Calculated properties

We ran DFT (r2SCAN) on an O atom (bonded to 1 In, 1 Ga and 1 Zn; 2.38 Å from the defect) at an O vacancy holding one H (charge +1; as H on metal; the missing O was bonded to 1 In, 1 Ga and 2 Zn; nearest metals Zn at 1.7 Å, Zn at 1.9 Å, Ga at 2.2 Å, In at 2.5 Å and Zn at 3.1 Å) in low-density a-InGaZnO4 model with ρ = 4.75 g·cm⁻³ (remark: such values missed their lab check; a learned potential made the glass) and found that its NQCC C_Q for ¹⁷O is 4.38 MHz and its EFG asymmetry parameter η is 0.24.